Simulation summary

compound, space group, case, theory, remark, result, expt.
Hf-Rh-Cu compound Hf₄RhCu, P4/mmm, (0 0 1) face, r²SCAN+rVV10, -, surface energy 2.14 J/m2, -
Ba₃Sm₂WO₉ (barium samarium tungsten oxide), Immm, -, r2SCAN, -, volume 16.4 Å³/atom, -
Au6InAl2, C2/c, (111) surface, r2SCAN, -, work function 4.67 eV, -
Rh16W7MoO48, Fmmm, (010) surface, r2SCAN, -, surface energy 1.33 J/m2, -
MgHf₂N₃ (magnesium hafnium nitride), Pnma, (2 0 3) face, r2SCAN, -, work function 2.06 eV, -
InGaAl₂O₆ (indium gallium aluminum oxide), C2/c, -, r2SCAN, -, volume 11.6 Å³/atom, -
Na₈SnSb₄ (sodium tin antimonide), Fd3̄m, (1 1 1) face, the study of adsorption in HSE06+D4 (starting from r²SCAN+rVV10's structures), -, adsorption energy of CO by HSE06+D4 -0.27 eV, -
S₂TeZn₃, Cc, -, r²SCAN+rVV10, -, theoretical band gap 2.07 eV, -
Mg2TaN3, Cmc21, -, r²SCANh, -, theoretical least direct gap 4.30 eV; theoretical band gap with spin-orbit coupling 4.11 eV; density 5.73 g/cm³; energy above competing phases 59 meV/atom, -
Zr5SnSb3, P63/mcm, (10-10) surface, r2SCAN, -, surface energy 1.06 J/m2, -
Zr₂PtSi₂ (zirconium platinum silicide), C2/m, (1 0 1̄) face, r2SCAN, -, work function 3.86 eV, -
Ba₁₅CaSn₈O₃₂ (barium calcium tin oxide), Cm, -, r²SCANh, -, volume 16.2 Å³/atom, -
Cd4Te3Se, P-43m, Ge on Te's site, "r²SCAN+rVV10, against HSE06's band edges", -, "defect's donor level, below the conduction-band bottom 1.26 eV; defect's acceptor level, above the valence-band top 0.67 eV; defect's deepest level, from the nearer band edge 0.67 eV", -
O₆Si₂Zr, C2/c, neutral Va_O, r2SCAN, -, change of the net moment by a vacancy 0.00 μB, -
O₇SbSm₃, Cmcm, -, PBEsol, -, energy of formation -2.96 eV/atom, -
Fe(C₂H₂N₉)₂·4H₂O, P2₁/c, -, HSE06, -, theoretical least direct gap 3.47 eV, -
La-Fe-Sn compound La₆FeSn₂, P6̄2m, -, r2SCAN, -, volume 31.8 Å³/atom, -
LaFeSi₂ (lanthanum iron silicide), Cmcm, -, r2SCAN, -, net moment 0.00 μB/atom, -
MgBeO₂ (magnesium beryllium oxide), Pna2₁, -, r2SCAN, -, shear modulus 81 GPa; Young's modulus 209 GPa, -
OsGe (osmium germanide), P2₁3, -, "the study of doping limits (r²SCAN, against HSE06's band edges)", -, n-type doping limit below the conduction-band bottom 0.79 eV; p-type doping limit above the valence-band top -0.71 eV, -
Ni-Al compound Ni₂Al, P3̄m1, "(101̄0) face, spin-restricted", r2SCAN, -, work function 4.57 eV, -
Sc4In2O9, P-3c1, -, the RPA on formation and cohesion (on r²SCAN's orbitals), from fcc In, formation energy by the RPA -3.16 eV per atom, -
antifluorite GeMg₂, -, -, HSE06, -, energy of formation -0.32 eV/atom, formation enthalpy = -115 kJ/mol
Mg-Ir-Cu compound Mg₂IrCu₃, R3̄m, -, PBEsol, -, shear modulus 55 GPa; Young's modulus 145 GPa, -
Ti-Ga-Al compound TiGa₂Al, P4/mmm, -, r2SCAN, -, energy of formation -0.36 eV/atom, -
Bi₈Ge₅O₂₄Pb, I4̄, -, r2SCAN, -, net moment 0.00 μB/atom, -
Y5Hf3N8, R-3m, -, r2SCAN, -, density 8.54 g/cm³; energy above competing phases 7 meV/atom; cohesive energy 6.85 eV/atom; states at Fermi level 0.20 per eV per atom, -
Sr-Au-Cd compound SrAu₄Cd₂, I4/mmm, -, r2SCAN, -, net moment 0.00 μB/atom, -
Y3Bi2Se, P-3m1, -, r²SCAN+rVV10, -, energy of formation -1.42 eV/atom, -
ILa₄Si₂, R3̄m, -, r²SCAN+rVV10, -, largest atomic moment 0.24 μB; size of the spin polarisation at Fermi level 0.00 %, -
Ba₄HfSb₄ (barium hafnium antimonide), P4̄3n, -, r²SCAN+rVV10, -, density 5.42 g/cm³; energy above competing phases 5 meV/atom; cohesive energy 4.15 eV/atom, -
Hf-Mn-Bi compound Hf₄MnBi₂, I4/mcm, -, r²SCAN+rVV10, -, net moment 0.00 μB/atom, -